Calculated properties

[MS1] Sc3InO (Pm-3m): formation energy from the elements = -1.53 eV per atom